hexagonal SrAuP (space group P-6m2); MS-PBEl; electronic density of states near the Fermi level (within about 0.2 eV): 0.273 states/eV per atom; average Fermi velocity: 3.953 10⁵ m/s
rhombohedral Cs3TaSeTe3 (space group R3m); N12 (remark: doubtful: it includes the strain energy of another functional's geometry); formation enthalpy: -0.80 eV per atom
tetragonal Rb2Sc2F4Br3Cl (space group I4mm), -3% biaxial strain in the (001) plane; DFT (r2SCAN); lowest Γ-point phonon frequency excluding acoustic modes (imaginary reported as negative): -93.03 cm^-1; mean electronic dielectric constant ε_∞: 2.810; mean long-wavelength refractive index: 1.676; n_e − n_o: 0.164
B2 NiAl (space group Pm-3m); HSE03; calculated VBM–CBM gap: 0.00 eV [measured: band gap 0 eV (CsCl structure, metallic, no gap)]
rhombohedral Cd5SSe2Te2 (space group R3m); DFT (r2SCAN); formation enthalpy: -0.67 eV per atom
monoclinic Hf2SiGe3N8 (space group C2/m); SevenNet-l3i5 (machine-learned potential); isotropic aggregate V_S: 3.792 km s⁻¹; Debye temperature (elastic): 562.7 K
orthorhombic Hg3ZnSe2Te2 (space group Amm2); PET-MAD-S 1.6+D3(BJ) (machine-learned potential); volume per atom: 30.1 A^3/atom
tetragonal CsAlO2 (caesium aluminate) (space group I-42d), on the lattice of RbAlO2; DFT (r2SCAN); calculated minimum direct energy gap: 6.046 eV
tetragonal YAu2In2 (space group I4/mmm); PET-OMat-S (machine-learned potential) (remark: doubtful: the cell is unstable against strain in DFT); elastic stiffness c44: 22.72 GPa; Poisson's ratio (Voigt–Reuss–Hill average): 0.413
cubic Hf3TiCN3 (space group Pm-3m); DFT (r2SCAN); formation enthalpy: -1.79 eV per atom
BaSrPdGa (space group R3m); vdW-DF3-opt1; calculated VBM–CBM gap: 0.00 eV
cubic BaSrIn2O6 (space group Fm-3m); DFT (r2SCAN); volume per atom: 14.6 A^3/atom
tetragonal Al5Y (space group P4/mmm); hybrid DFT (HSE06) (remark: doubtful); electronic density of states near the Fermi level (within about 0.2 eV): 0.423 states/eV per atom
monoclinic Hg2SnGeAs2P2 (space group C2); r2SCAN+rVV10; formation enthalpy: 0.00 eV per atom
ScZr2Si (space group I-4m2); DFT (LDA); volume per atom: 18.6 A^3/atom
cubic Y3GaN (space group Pm-3m); r2SCAN+SOC; volume per atom: 21.2 A^3/atom
BaCaAu2Ag2 (space group P-3m1); SevenNet-l3i5 (machine-learned potential); formation enthalpy: -0.55 eV per atom
CaCu2SiS4 (space group I-42m); DFT (LDA); volume per atom: 18.7 A^3/atom
tetragonal Zr2PdAuCu2In2 (space group P-4m2); hybrid DFT (HSE06); volume per atom: 17.6 A^3/atom
hexagonal RuNi2Cu (space group P-6m2); DFT-PBEsol; lowest Γ-point phonon frequency excluding acoustic modes (imaginary reported as negative): 99.27 cm^-1; phonon-limited in-plane resistivity ρ_ab at 300 K: 9.170 micro-ohm cm; phonon resistivity ρ_ph parallel to c at T = 300 K: 9.017 micro-ohm cm; electron-phonon coupling constant λ: 0.267; 300 K electron mean free path: 7.920 nm
hexagonal TiBiS2 (space group P-6m2), +1.8% shear strain between [11-20] and [0001]; DFT (r2SCAN); electronic density of states near the Fermi level (within about 0.2 eV): 0.279 states/eV per atom; spin polarization around the Fermi energy: 4.24 %; largest local magnetic moment (spin contribution): 0.695 Bohr magnetons; energy difference ΔE with respect to the unstrained lattice: 0.168 meV per atom; shear stress component: 0.137 GPa
ilmenite-type sodium manganese trichloride, +3% biaxial strain in the (11-20) plane, other dimensions held; DFT (r2SCAN); lowest Γ-point phonon frequency excluding acoustic modes (imaginary reported as negative): 84.08 cm^-1
Cs3KGaI5 (space group P1); SG4 (remark: doubtful: it includes the strain energy of another functional's geometry); formation enthalpy: -1.30 eV per atom
hexagonal AgCu2Sn2 (space group P-6m2); DFT (LDA); bulk modulus: 98 GPa